Within PBEsol (partly with r2SCAN force constants) + T-matrix and Boltzmann transport, Naᵢ in wurtzite aluminium nitride [No. 186] (+1 charge state, 1 × 10²⁰ defects per cm³, excluding scattering by free carriers, isotropic average) (remark: the same calculation in r2SCAN missed its lab check on dopants that give free carriers; the defect's scattering is probably a little low) is found to have a lattice thermal conductivity κ_L at 300 K with the defect modeled as a massless force-constant perturbation of 204 W m-1 K-1. Bᵢ in cubic diamond (carbon) (charge state +1, free-carrier scattering neglected, defect concentration 1 × 10²⁰ cm⁻³) was studied in HSE06 (partly with r2SCAN force constants) + T-matrix and Boltzmann transport (remark: the same calculation in r2SCAN missed its lab check on dopants that give free carriers; from a small supercell, whose images affect the defect strongly), where its κ_lat at 300 K with boundary scattering (L = 20 nm) equals 61.1 W m-1 K-1, its κ_lat at 300 K with boundary scattering (L = 100 nm) equals 154 W m-1 K-1 and its κ_lat at 300 K with boundary scattering (L = 1000 nm) equals 271 W m-1 K-1. Within PBEsol (partly with r2SCAN force constants) + T-matrix and Boltzmann transport, Bi_Si in 3C-carborundum [No. 216] (charge state +1, free-carrier scattering neglected, defect concentration 1 × 10²⁰ cm⁻³) (remark: the same calculation in r2SCAN missed its lab check on dopants that give free carriers; the defect's scattering is probably a little low; from a small supercell, whose images affect the defect strongly) is found to have a κ_lat at 300 K with boundary scattering (L = 20 nm) of 30.5 W m-1 K-1, a κ_lat at 300 K with boundary scattering (L = 100 nm) of 67.5 W m-1 K-1 and a κ_lat at 300 K with boundary scattering (L = 1000 nm) of 103 W m-1 K-1. Within r2SCAN + T-matrix and Boltzmann transport, Si on Sn's site in rutile SnO2 [P42/mnm] (neutral, 1e20 defects/cm³, averaged over directions) (remark: this method missed its lab check) is found to have a κ_lat at 300 K with boundary scattering (L = 20 nm) of 10.4 W m-1 K-1, a κ_lat at 300 K with boundary scattering (L = 100 nm) of 19.1 W m-1 K-1 and a κ_lat at 300 K with boundary scattering (L = 1000 nm) of 30.0 W m-1 K-1. Fᵢ in cubic boron nitride [No. 216] (charge state -1, free-carrier scattering neglected, defect concentration 1 × 10²⁰ cm⁻³) was studied in PBEsol (partly with r2SCAN force constants) + T-matrix and Boltzmann transport (remark: the same calculation in r2SCAN missed its lab check on dopants that give free carriers; the defect's scattering is probably a little low), where its κ_lat at 300 K with boundary scattering (L = 20 nm) equals 51.9 W m-1 K-1, its κ_lat at 300 K with boundary scattering (L = 100 nm) equals 116 W m-1 K-1 and its κ_lat at 300 K with boundary scattering (L = 1000 nm) equals 208 W m-1 K-1. Within PBEsol (partly with r2SCAN force constants) + T-matrix and Boltzmann transport, Cl_As in zinc-blende aluminium arsenide [No. 216] (charge state +2, free-carrier scattering neglected, defect concentration 1 × 10²⁰ cm⁻³) (remark: the same calculation in r2SCAN missed its lab check on dopants that give free carriers; the defect's scattering is probably a little low; rough, as an atom is too loosely held to be harmonic) is found to have a LTC at 300 K with the defect modelled solely by changes in interatomic force constants of 20.7 W m-1 K-1. W_Ga in monoclinic gallium sesquioxide (direction-averaged, octahedral Ga position, defect charge +3, N_defect = 1 x 10^20 cm^-3, carrier scattering of phonons omitted) was studied in HSE06 (partly with r2SCAN force constants) + T-matrix and Boltzmann transport (remark: the same calculation in r2SCAN missed its lab check on dopants that give free carriers; the defect's scattering is probably a little low; the change in the bonds probably reaches beyond the atoms calculated), where its κ_lat at 300 K with boundary scattering (L = 20 nm) equals 4.28 W m-1 K-1, its κ_lat at 300 K with boundary scattering (L = 100 nm) equals 5.80 W m-1 K-1 and its κ_lat at 300 K with boundary scattering (L = 1000 nm) equals 7.72 W m-1 K-1. Within r2SCAN + T-matrix and Boltzmann transport, H_N in beta-trisilicon tetranitride (site: N 2c (3-fold axis), charge state: +2, 1E20 defects/cc, w/o free-carrier scattering, directional avg.) (remark: this method missed its lab check on dopants that give free carriers; the defect's scattering is probably a little low; this method makes the pure crystal's conductivity far too high; rough, as a distortion around the defect is nearly unstable) is found to have a LTC at 300 K with the defect modelled solely by changes in interatomic force constants of 98.7 W m-1 K-1. N on O's site in wurtzite BeO [P63mc] (charge -1, no free-carrier scattering, averaged over directions) was studied in r2SCAN + T-matrix and Boltzmann transport (remark: this method missed its lab check on dopants that give free carriers; the defect's scattering is probably a little low; the change in the bonds probably reaches beyond the atoms calculated), where its lattice thermal conductivity κ_L (300 K, 1e17 defects/cm³) equals 354 W m-1 K-1, its lattice thermal conductivity at 300 K for a defect concentration of 1 × 10¹⁸ cm⁻³ equals 353 W m-1 K-1, its κ_L at 300 K with 1 × 10¹⁹ defects/cm³ equals 346 W m-1 K-1, its lattice contribution to the thermal conductivity at 300 K with 1 × 10²⁰ defects per cm³ equals 298 W m-1 K-1 and its phononic thermal conductivity at 300 K with 1 × 10²¹ defects per cubic centimetre equals 177 W m-1 K-1. Within PBEsol (partly with r2SCAN force constants) + T-matrix and Boltzmann transport, Pt_Mg in B1 magnesium monoxide (neutral defect with 2 unpaired electrons, concentration 1 × 10²⁰ cm⁻³) (remark: the same calculation in r2SCAN missed its lab check; leaves out scattering by the defect's spin or reorientation) is found to have a κ_lat at 300 K with boundary scattering (L = 20 nm) of 17.1 W m-1 K-1, a κ_lat at 300 K with boundary scattering (L = 100 nm) of 25.5 W m-1 K-1 and a κ_lat at 300 K with boundary scattering (L = 1000 nm) of 31.6 W m-1 K-1. N on O's site in wurtzite ZnO [P63mc] (charge -1, no free-carrier scattering, 1e20 defects/cm³, averaged over directions) was studied in HSE06 (partly with r2SCAN force constants) + T-matrix and Boltzmann transport (remark: the same calculation in r2SCAN missed its lab check on dopants that give free carriers), where its κ_L (300 K, defect mass perturbation only) equals 54.1 W m-1 K-1. A vanadium dopant on a Ga site in zinc-blende gallium monophosphide [No. 216] (neutral defect with 2 unpaired electrons, concentration 1 × 10²⁰ cm⁻³) was studied in HSE06 (partly with r2SCAN force constants) + T-matrix and Boltzmann transport (remark: the same calculation in r2SCAN missed its lab check; leaves out scattering by the defect's spin or reorientation; from a small supercell, whose images affect the defect strongly), where its κ_L (300 K, defect mass perturbation only) equals 103 W m-1 K-1 and its LTC at 300 K with the defect modelled solely by changes in interatomic force constants equals 73.2 W m-1 K-1.